Calculated properties

We ran r2SCAN on hexagonal ZrB2 in P6/mmm (AlB2-type crystal, [0001] shear loading on (11-20), cell otherwise free to relax) and found that its strain normal to the plane (at 21% shear strain) is 3.6 %. We ran r2SCAN on oxygen-substituted layered hexagonal GaN, held flat, with O on 6.25% of anion sites and charge-compensating vacancies on 2.08% of cation sites (σ = 0, Ga47N45O3 supercell) (remark: not checked against measurements) and found that its energy relative to the wurtzite phase is 456.7 meV per formula unit. We ran PBEsol on the Si adatom on Ni/Si-terminated L12 Ni3Si(100) (top atoms shifted to the lowest form found in the cut's own cell) (remark: the same calculation in r2SCAN missed its lab check on pure metals' adatoms; may include the magnetism of the slab's underside; uses lower magnetic states in which it wasn't relaxed) and found that its migration barrier is 0.59 eV and its activation energy of diffusion, formation plus migration (stoichiometric crystal at 300 °C) is 2.12 eV. When the reaction GeH4(g) → GeH3* + H* (dissociative adsorption) at neighbouring atoms of two dimers in one row (bare Ge and bare Ge) on bare germanium (001) wafer surface, 2×1 reconstructed (cell cross-section 2.56 nm² parallel to the surface) is calculated with RPBE//r²SCAN+rVV10 (remark: r2SCAN+rVV10 missed its lab check on barriers), the activation barrier (from the adsorbed state) is 0.49 eV, the transition-state energy (relative to the separated reactants) is 0.67 eV, the reverse barrier is 1.44 eV and the overall barrier (largest rise from any state to a later one) is 0.67 eV. When [TaF6]⁻ in aqueous solution (octahedral coordination, spin singlet) is calculated with ωB97M-V/SMD//B3LYP-D4 with no outer waters, the HOMO energy is -13.323 eV, the LUMO energy (may be a diffuse state) is 0.944 eV, the continuum solvation energy is -190.4 kJ/mol and the dipole moment (about the center of mass) is 0.01 D. When gaseous MoF3Cl2 (name: dichlorotrifluoromolybdenum) is calculated with B2GP-PLYP-D3(BJ)//ωB97X-D3(BJ) (remark: not checked against measurements), the vertical ionization energy is 9.57 eV, the adiabatic ionization energy is 9.36 eV, the vertical electron affinity is 3.04 eV, the adiabatic electron affinity is 3.57 eV and the anion vertical detachment energy is 3.93 eV. When the formation of CH3SiH2SiH(CH3)CH3 from SiH(CH3)3 and SiH2 via gas-phase insertion is calculated with r²SCAN-D4//ωB97X-D3(BJ), the reaction enthalpy at 298 K is -240.0 kJ/mol. When the reaction NMe3 → C3H9N* (in which the surface's N-Si bond parts; NMe3 = trimethylamine) on a-Si3N4 slab terminated by NH2 (4.3 nm⁻²) and NH (4.3 nm⁻²) (in-plane cell area 1.16 nm², pressure of the gas 10 Pa) is calculated with transition-state theory on optB88-vdW//r²SCAN+rVV10 (remark: r2SCAN+rVV10 missed its lab check on sticking probabilities; its edge-sharing tetrahedra may be unusually reactive; one patch of a glass that a learned potential made; other bonds change too; the slab has a lower form), the log10 of the reverse rate constant in s⁻¹ (250 °C) is 2.2. We ran ωB97M-V//ωB97X-D3(BJ) on the reaction WOCl(g) + e⁻ → WCl(g) + O⁻(g) (remark: not checked against measurements) and found that its thermochemical threshold energy at 0 K is 5.98 eV. When the reaction O-[C3H9Si]* + HfCp2Cl2 → O-Hf(C5H5)2Cl* + [C3H9Si]Cl (HfCp2Cl2 = dichlorobis(cyclopentadienyl)hafnium) at a full inhibitor layer of (dimethylamino)trimethylsilane (bound by SiMe3(NMe2) + H* → SiC3H9* + C2H7N; 2.5 per nm²), less one molecule per cell, on amorphous HfO2 film surface with an areal OH density of 6.7/nm² (in-plane cell area 1.19 nm², pressure of the gas 10 Pa) is calculated with transition-state theory on HSE06-D3(BJ)//r²SCAN+rVV10 (remark: not checked against measurements; one patch of a glass that a learned potential made; with estimated vibrations), the log10 of the rate constant of the reaction from the adsorbed state in s⁻¹ (250 °C) is -15.3. When the product complex (PC) for the ligand exchange NbBr5(g) + AlH(CH3)2(g) → NbHBr4(g) + Al(CH3)2Br(g) (total electron spin 0) is calculated with PBE0-D3(BJ)//ωB97X-D3(BJ) (remark: not checked against measurements), the enthalpy at 298 K relative to the separated reactants is -143.3 kJ/mol. We ran PBEsol (partly with r²SCAN force constants) + T-matrix and Boltzmann transport on a Si substitutional on O in α-Al2O3 (defect charge +4, off-center Si resembling an interstitial next to a vacancy, scattering by free carriers excluded, 1e20 defects per cm³, mean over crystal directions) (remark: the same calculation in r2SCAN missed its lab check on dopants that give free carriers) and found that its lattice thermal conductivity at 300 K (with only the defect's mass change) is 35.8 W/(m K).